DFT results

an index that was given by hand run on Ti2VO6 (space group P42/mnm), gap: HSE06, wavelength: 193, period: 100, width: 30, height: 150 (remark: with an index that was given by hand) finished: wire-grid polarizer extinction ratio at 193 nm = 53.1 dB, pass-axis transmittance of the wire grid at 193 nm = 28 %, n (film, λ = 193 nm) = 2.19, imaginary part of the film's refractive index at 193 nm = 1.18
r²SCAN run on (01-11) BeMg2SiB2C2 surface (space group #156) finished: specific surface energy = 1.77 J m-2
r²SCAN run on Mo2B (space group #63) finished: theoretical band gap = 0.00 eV [expt.: Mo2B (I4/mcm): band gap = 0 eV (a metal, no gap)]
r²SCAN run on Bi2Se2S (space group R-3m), carriers: holes, per-atom: 0.1 finished: r2SCAN superconducting transition temperature at a doping of 0.1 holes per atom = 1.9 K, r2SCAN superconducting transition temperature from anisotropic theory with 0.1 holes per atom = 2.1 K, λ (r2SCAN, 0.1 holes/atom) = 0.56, r2SCAN logarithmically averaged phonon energy ħω_log at a doping of 0.1 holes per atom = 10.5 meV
r²SCAN run on NbTi4N4 (space group #8) finished: r2SCAN pairing gap variation over the Fermi surface, with spin-orbit correction if any = 49 %, r2SCAN London penetration depth λ_L in the clean limit, including any SOC correction = 71 nm, intrinsic coherence length ξ_0 (r²SCAN, SOC-corrected where applicable) = 83 nm, λ⟨ω²⟩ (r2SCAN, with any SOC correction) = 928 meV², logarithmic average phonon frequency ω_log = 32.2 meV
phonons alone in r2SCAN, at 300 K run on Ti3C2S (space group #194), spin-orbit: if heavy finished: intrinsic (phonon-limited) resistivity ρ_e-ph at T = 300 K (r²SCAN plus SOC correction, if any) = 21.17 uOhm cm, conduction-electron mean free path at 300 K calculated with r2SCAN plus any correction for spin-orbit interaction = 16.1 nm
r²SCAN run on ZrScLaBaO6 (space group #7) finished: energy relative to the most stable decomposition products = 27 meV per atom, energy of cohesion = 6.96 eV atom⁻¹
r²SCAN run on Zr3Ca2O8 (space group #12) finished: E_form = -3.57 eV atom⁻¹
r2SCAN+rVV10 run on Bi9Te (space group #160) finished: magnetic moment = 0.00 μB per atom
HSE06 run on GaCuGe2P4 (space group #82) finished: theoretical E_g^dir = 1.63 eV
r2SCAN, of the electrons alone, at long wavelengths run on BSO4F (space group R3) finished: n_max − n_min = 0.094, index of refraction = 1.480
r²SCAN run on (101) D022 Al3Ti surface finished: specific surface energy = 1.88 J m-2
r2SCAN+rVV10 run on (211) CdAgSbSe4 surface (space group #82) finished: specific surface energy = 0.44 J m-2
G0W0 from r2SCAN (with r2SCAN's spin-orbit coupling added) run on NbBa2TlO6 (space group #225) finished: theoretical lowest direct G₀W₀ quasiparticle gap including SOC = 4.30 eV, theoretical energy difference between the lowest direct and fundamental quasiparticle gaps (G₀W₀ including spin–orbit coupling) = 0.23 eV
r²SCAN run on SiB4O8 (space group I-4) finished: magnetic moment = 0.00 μB per atom
HSE06 run on InGaSe3 (space group Cm) finished: theoretical E_g^dir = 1.38 eV
r2SCAN+U run on MoBO3 (space group #15) finished: E_form = -2.26 eV atom⁻¹
Boltzmann equation in the hybrid HSE06 run on Al10BeO16 (space group #160), temperature: 300, grain: 20 finished: mean phonon thermal conductivity at 300 K from Boltzmann transport with the HSE06 hybrid functional = 16.50 W/(m K), κ_L along the lowest-κ direction at 300 K (HSE06, BTE) = 16.26 W/(m K), κ_L anisotropy (max/min) at 300 K from the HSE06 phonon BTE = 1.04, HSE06-BTE average phonon linewidth normalized by frequency at 300 K = 0.96 %, off-diagonal fraction κ_OD/κ_L at 300 K from phonon Boltzmann transport at the HSE06 level = 7.16 %, average lattice thermal conductivity at 300 K for a grain size of 20 nm (HSE06) = 6.3 W/(m K)
r²SCAN run on AlCo3Fe2 (space group #65) finished: magnetic moment = 1.67 μB per atom
HSE06 run on rhombohedral As2Te3 finished: theoretical E_g^dir = 0.56 eV [expt.: As2Te3 (C2/m): band gap = 1.0 eV (298 K)]
LDA run on (103) Pt2BaB2 surface (space group #139) finished: work function = 3.89 eV
r2SCAN's bands fitted to HSE06's (with spin-orbit coupling) run on In2MgCu2S5 (space group #8) finished: HSE06+SOC band gap of the bands used = 1.26 eV
HSE06 run on AlLaN2 (space group #152) finished: static relative permittivity = 19.0
r²SCAN run on NiZrSc (space group #69) finished: theoretical band gap = 0.00 eV
Boltzmann equation in PET-OMat, on a structure that the potential relaxed and DFT didn't run on NiBr2O6 (space group #4), temperature: 300 (remark: without scattering by spins) finished: b-axis lattice thermal conductivity at 300 K (machine-learned interatomic potential, phonon BTE) = 0.78 W/(m K), lattice thermal conductivity along [001] at 300 K obtained by solving the BTE with MLIP force constants = 1.39 W/(m K)
a symmetry test for piezoelectricity run on FeGdO3 (space group #62) finished: maximum piezoelectric energy-harvesting FOM (e31,f)²/(ε_0ε_r) = 0.0 GPa, hydrostatic piezoelectric coefficient d_h = 0.0 pC/N, largest shear component of the piezoelectric tensor d_ij = 0.0 pC/N, max. thickness-shear k² = 0.0 %
r²SCAN run on (2-1-13) Hf6O surface (space group #148) finished: work function = 3.98 eV
r2SCAN+rVV10 run on NaCaSnBrCl4 (space group P21/c) finished: mass per unit volume = 3.33 g/cm³, energy relative to the most stable decomposition products = 22 meV per atom, energy of cohesion = 3.65 eV atom⁻¹
r²SCAN run on CoMnSi3 (space group #60) finished: E_form = -0.27 eV atom⁻¹
r2SCAN+rVV10 run on (120) Cs2Te2S surface (space group #4) finished: specific surface energy = 0.27 J m-2
r²SCAN run on (001) GaCsSb4 surface (space group #62) (remark: may be polar) finished: specific surface energy = 0.40 J m-2
r²SCAN run on CoFe2V (space group #216) finished: V/N = 11.8 Å^3/atom